First-principles data

When CaGaP (Pnma, No. 62) is calculated with DFT (r2SCAN), the mean Bader basin volume (Ca) is 14.0 Å³, the mean Bader basin volume (Ga) is 19.5 Å³ and the mean Bader basin volume (P) is 31.6 Å³. We ran DFT (r2SCAN) on Mn2Au3Al3 (P63/mcm, No. 193) and found that its mean Bader basin volume (Mn) is 11.6 Å³, its mean Bader basin volume (Au) is 29.8 Å³ and its mean Bader basin volume (Al) is 8.4 Å³. We ran DFT (r2SCAN) on NbRh6Pt2 (C2/m) and found that its mean Bader basin volume (Nb) is 11.6 Å³, its mean Bader basin volume (Rh) is 14.2 Å³ and its mean Bader basin volume (Pt) is 16.4 Å³. When NbSe2Cl2 (P-1) is calculated with r2SCAN+rVV10, the mean Bader basin volume (Nb) is 12.6 Å³, the mean Bader basin volume (Se) is 26.7 Å³ and the mean Bader basin volume (Cl) is 26.1 Å³. When LaMgNiSi2 (I-4m2, No. 119) is calculated with DFT (r2SCAN), the mean Bader basin volume (La) is 21.6 Å³, the mean Bader basin volume (Mg) is 5.6 Å³, the mean Bader basin volume (Ni) is 17.4 Å³ and the mean Bader basin volume (Si) is 23.7 Å³. We ran r2SCAN+U on SrMoSbO6 (P-31c) and found that its mean Bader basin volume (Sr) is 18.1 Å³, its mean Bader basin volume (Mo) is 9.5 Å³, its mean Bader basin volume (Sb) is 9.1 Å³ and its mean Bader basin volume (O) is 15.5 Å³. When Zn3Ni4Sb2O12 (C2/c, No. 15) is calculated with r2SCAN+U, the mean Bader basin volume (Zn) is 11.0 Å³, the mean Bader basin volume (Ni) is 8.8 Å³, the mean Bader basin volume (Sb) is 8.9 Å³ and the mean Bader basin volume (O) is 12.2 Å³. When TbCo12B6 (R-3m, No. 166) is calculated with DFT (r2SCAN), the mean Bader basin volume (Tb) is 15.8 Å³, the mean Bader basin volume (Co) is 10.3 Å³ and the mean Bader basin volume (B) is 7.7 Å³.